interstitial Na in amorphous SrTiO3, charge state q = +1, arithmetic mean over cells by HSE06 on r2SCAN geometries (remark: not checked against measurements; a learned potential made the glass) => effective migration barrier over 10 Å, measured from the lowest site 1.52 eV